## InGaZnO4 quenched into the amorphous state at 270 K ps⁻¹, O atom (bonded to 1 In and 2 Ga; 3.24 Å from the defect) at interstitial H (charge +1; as a hydroxyl; nearest metals Ga at 2.4 Å, Zn at 2.6 Å, Ga at 2.6 Å, In at 2.7 Å and In at 2.7 Å)
LAK on r2SCAN geometries results
remark: such values missed their lab check; a learned potential made the glass
¹⁷O quadrupolar coupling constant C_Q: 4.45 MHz

## α-cristobalite SiO2(101) surface with 4.9 single silanol groups per nm², loss peak (mostly the O-H stretch of weakly hydrogen-bonded OH bonded to Si) in the infrared difference spectrum (after less before, reacting groups only, field normal to the surface, 20 cm-1 line width) of the step O-H* + Si(nPr)Cl3 → O-Si(nPr)Cl2* + HCl, 1.6 nm² cell
r2SCAN+rVV10 results
remark: such values missed their lab check in r2SCAN+rVV10; the product may have lower forms
harmonic frequency: 3697 cm-1